Calculated properties

Zn on Al's site near the interface of amorphous Al2O3 on amorphous InGaZnO4, 5.0 Å into the amorphous Al2O3 from interface 1, at a site bonded to 5 O by TASK (remark: one site in one model; shallow levels aren't counted) -> most stable defect charge state with the Fermi energy at the amorphous InGaZnO4 valence-band edge 0.00 e, stable defect charge for the Fermi level at the bottom of the conduction band of amorphous InGaZnO4 -1 e
Al4AsSb3 [P-43m], hydrogen atom occupying an antimony lattice site (HSb), atomically ordered alloy by HSE (remark: spin-orbit coupling matters here, and is left out) -> charge-state transition level (0/2+) referenced to the VBM 0.34 eV, charge-state transition level (0/2+) under the CBM 1.09 eV
monoclinic Ga2O3, vacancy–hafnium defect pair (VO–HfGa), on an Ga site with 6 O neighbours (mean 2.00 Å) and an O site with 4 Ga neighbours (mean 2.01 Å), total moment 1 μB at q = +2 and 0 μB at q = +1, metastable geometry at q = +2 and +1 by HISS (remark: one charge is never the lowest (negative U); the pair isn't bound at some charges) -> mass-weighted structural difference ΔQ = (Σ mi ΔR_i²)^½ between charge states +2 and +1 3.81 amu^½ Å, maximum atomic displacement between charge states +2 and +1 0.33 Å
the aqueous cleavage of the Si-N bond of Si(NH2)2(OH)-NHSiH3 (a cluster model of silicon nitride) by acid hydrolysis with H3O⁺, 1 further explicit water, etchant at 1 mol/L, associative path by ωB97M-V/C-PCM//B3LYP-D4 (remark: this method missed its lab check; with so few waters the separated reactants lie too high, so the etchant seems too reactive) -> Gibbs free energy change for forming the third intermediate (adduct) from the isolated reactants at 25 °C -87.4 kJ/mol, ΔG‡ of TS4 (Si–N bond scission) measured from the separated reactants at 25 °C -66.9 kJ/mol, ΔGPC relative to isolated reactants (T = 25 °C) -142.1 kJ/mol
OH-terminated amorphous HfO2 (6.7 OH nm⁻²), Cl atom (in Cl3Ge; bonded to Ge; one of 3 alike) of reacted GeCl4 (split into Cl3Ge (on O) and Cl (on Hf)), surface coverage 0.84 nm⁻² by HSE06 ΔSCF on r2SCAN+rVV10 geometries (remark: not checked against measurements; one small patch, and a learned potential made the glass; other products may be lower) -> Cl 2p3/2 XPS chemical shift referenced to the Cl atom bonded to Ge in the free GeCl4 molecule -1.79 eV
freestanding MgO thin film with (100) surfaces and 8 cation layers derived from the Fm-3m rocksalt structure, (2×2) cell, 4 HF(ads)/35 Å² on each side by r2SCAN+rVV10 (remark: the same calculation in HSE06 missed its lab check; sensitive to the arrangement of H; the k-mesh can miss a band edge) -> bulk-referenced ionization potential (average of the two surfaces) 5.48 eV
4H-SiC(0001), with one H on each top Si atom, reaction Si-H* + SiH3(NiPr2) → Si-SiH3* + HNiPr2 (ligand exchange on a hydrogen-ended surface), 0.98 nm² cell by RPBE//r2SCAN+rVV10 (remark: not checked against measurements; a lower path may exist; on the hexagonally stacked one of this polytype's two terraces) -> E_act (adsorbed reactants → TS) 2.40 eV, transition state energy ETS referenced to the non-interacting reactants 2.65 eV, Ea,rev (from adsorbed products) 1.97 eV, overall barrier for reaction and desorption, taken as the largest uphill energy difference from any earlier to any later state 2.65 eV
amorphous Ga-Zn oxide (Ga:Zn = 1:5), O atom (bonded to 2 Ga and 1 Zn; 3.10 Å from the defect) at interstitial H (charge -1; as H on metal; nearest metals Zn at 1.6 Å, Zn at 1.8 Å, Zn at 3.1 Å, Zn at 3.2 Å and Ga at 3.3 Å) by r²SCAN (remark: not checked against measurements; a learned potential made the glass; usually not the lowest form at this charge; without the cell's charged background, about 0.2 eV higher per unit of positive charge; with the core hole its sign may differ) -> initial-state ΔBE(O 1s) vs. the O mean in the defect-free film 0.20 eV, initial-state O 1s core-level shift (CLS) from the same atom's binding energy in the pristine structure 0.07 eV
monoclinic O2Zr, strontium–carbon defect pair (SrZr–CO), charge +1, spin 1/2, on the O site with 3 Zr at a mean 2.09 Å, about C1 symmetry, nucleus: O with 4 Zr at 2.13 to 2.28 Å, 3.09 Å from the atom with the most spin by HSE (remark: this charge is never the stable one) -> principal component of A(¹⁷O) with the smallest absolute value -1.75 MHz, principal component of A(¹⁷O) with the second-largest magnitude -1.81 MHz, ¹⁷O HFC principal value Aii (greatest in magnitude) -14.5 MHz, core spin-polarisation contribution to A_iso(¹⁷O) 3.29 MHz
hexagonal GaN, silicon–manganese defect pair (SiGa–MnGa), charge +1, spin 2, about Cs symmetry, nucleus: Ga with 4 N at 1.94 to 1.96 Å, 3.16 Å from the atom with the most spin, mean of 2 alike by r2SCAN on HSE06 geometries -> ⁶⁹Ga quadrupolar coupling constant CQ 3.33 MHz, Voronoi atomic spin population ρ 0.011 electrons
AlN (0001) growth surface, 2×2, with N adatoms and H surface coverage, reaction Mg(C5H5)2(g) + H* → MgC5H5* + C5H6(g) (exchange with a surface group; the molecule's C atom bonds to the surface group's H atom, and the rest of the molecule stays on the surface) at a surface N adatom, slab model with a 1.00 nm² lateral cell by ωB97M-V//r2SCAN+rVV10 (remark: not checked against measurements; a higher saddle may lie on the way; the saddle covers only a later part of the step; the saddle covers only part of the step) -> activation energy of the reverse reaction starting from the adsorbed products 0.78 eV
F-terminated m-ZrO2(-111) (18.0 F nm⁻²), reaction Zr(CF3COO)3* + F* → Zr vacancy + ZrF(CF3COO)3(g) at a top Zr atom (originally bonded to 6 F; already out on the surface, 6.4 Å from its lattice site), reconstructed surface, 1.33 nm² cell by r2SCAN+rVV10 (remark: not checked against measurements; includes a rearrangement of the surface; the surface has many rebuilt forms, and lower ones may exist; the surface is metastable, as it has a lower form) -> energy required for desorption of the etch product 4.04 eV
an O vacancy with added F near the interface of amorphous HfO2 on amorphous SiO2, 2.0 Å into the amorphous HfO2 from interface 1 by r²SCAN (remark: one site in one model; the defect moves or rebonds away from this site; a lower structure may be missing; not checked against measurements) -> F binding energy with EF at the valence band edge of a-HfO2 (free-atom reference, positive = bound) 3.79 eV, E_bind of F (isolated-atom reference, positive = stable against loss of the atom), EF at mid-gap of amorphous HfO2 6.01 eV
GeS2 glass, one Ne atom, solute at rest in its lowest-energy site in one amorphous cell, centred 3.36 Å from the nearest atom of the solute-free host, minimum solute–host separation r(Ne–Ge) = 3.40 Å by r2SCAN+rVV10 (remark: a learned potential made the glass) -> q_Bader(Ne) -0.03 e, maximum atomic displacement of the glass 0.07 Å, distortion energy of the glass matrix 0.00 eV
reaction Rh(MeCp)* → Rh(cyclo[C(CH2)CHCHCHCH])* + H* on Rh(100) by harmonic transition-state theory on RPBE//rev-vdW-DF2 (remark: a ligand is bound by another atom than usual; an adsorbate's ring lies on the surface, and has nearly left its metal; the barrier may be too low, as DFT didn't follow the whole path) -> log10 of the rate constant of the forward reaction in s⁻¹ at 200 °C 8.4, log10 of the rate constant of the forward reaction in s⁻¹ at 300 °C 9.2, log10 of the rate constant of the forward reaction in s⁻¹ at 400 °C 9.8
bare (100)-oriented germanium surface with asymmetric dimers in a primitive (2×2) pattern, Cl atom (bonded to Ti, and to Ge of the surface) of intact adsorbed TiCl4, surface coverage 0.78 nm⁻² by r2SCAN+rVV10 -> d_Cl-Ti 2.42 Å, Cl–Ge bond length to the surface 2.44 Å, z − z(top heavy atom of the adsorbate-free surface) 1.6 Å